Calculated properties

* PtSbP (space group Pbca): HSE06+D3 calculated minimum direct energy gap 1.03 eV, mass density 10.43 g/cc
* RbAuF6 (space group R-3): r2SCAN calculated minimum direct energy gap 2.87 eV
* Li3AlSe3 (space group P1): HSE06 calculated minimum direct energy gap 3.60 eV
* NaErSe2 (space group R-3m): HSE06 (remark: 4f levels left out) calculated minimum direct energy gap 3.80 eV